compound; space group; system; method; remark; result
Zn2TiGeO6; No. 146; -; BEEF-vdW; -; bulk modulus K 171 GPa
ScPt2In; P63/mmc; -; DFT (PBEsol); -; E_f -0.9 eV per atom
In3GaP3As; No. 38; -; HSE06 hybrid DFT; -; calculated minimum direct energy gap 1.236 eV
SnTaNbO6; No. 8; -0.5% (001) biaxial strain; DFT (PBEsol); -; lowest zone-center optical phonon frequency (negative if imaginary) -61.87 cm⁻¹
Pd5Pt; No. 123; -; WC; -; mean atomic volume 15 Å^3/atom
BaAgZn2Ga; No. 44; -; DFT-LDA; -; lowest zone-center optical phonon frequency (negative if imaginary) 43.09 cm⁻¹
Au2CrInO4; C2/m; -; r2SCAN0; "not the ground state; doubtful"; calculated band-gap energy 2.2 eV
rocksalt ScSe; No. 225; -0.75% (110) biaxial strain; DFT (PBEsol); without LO-TO splitting; top zone-centre optical mode 259 cm⁻¹
GaBr2I; No. 194; -1.5% (11-20) biaxial strain; WC; -; "E(ε) − E(0) 0.581 meV atom⁻¹; average of the two in-plane principal stresses (tension taken as positive) -0.158 GPa"
YSc2InN4; No. 139; +1% uniaxial strain parallel to [110]; evGW0@r2SCAN; -; calculated band-gap energy 1.7 eV
Rb2ZnO2; No. 72; -; SevenNet-0 (machine-learned potential); -; "Hill shear modulus 8.26 GPa; aggregate Young's modulus Y (VRH) 22.76 GPa; VRH Poisson's ratio 0.378; longitudinal sound velocity v_l (polycrystalline) 3.055 km s⁻¹; polycrystalline transverse sound velocity 1.355 km s⁻¹; Debye temperature Θ_D from the average sound velocity 168.2 K"
Sr2ZrAlO6; Fm-3m; on the lattice of Sr2TiAlO6; SCAN; -; density of states within about 0.2 eV of the Fermi energy 0.426 states/eV per atom
TaMoRu3Rh3; P-6m2; -; OFR2; -; density of states within about 0.2 eV of the Fermi energy 0.835 states/eV per atom
Al2In2PAs3; No. 12; -; AM05; -; calculated band-gap energy 0.0 eV
Zn5CdS2Se4; No. 1; -; HSE06 hybrid DFT; -; calculated band-gap energy 2.5 eV
α-AgAlO2; -; +2.4% (10-10) biaxial strain; r2SCAN meta-GGA; -; "lowest zone-center optical phonon frequency (negative if imaginary) 98.13 cm⁻¹; one-third of the trace of the high-frequency dielectric tensor 5.390; direction-averaged n(0) 2.322"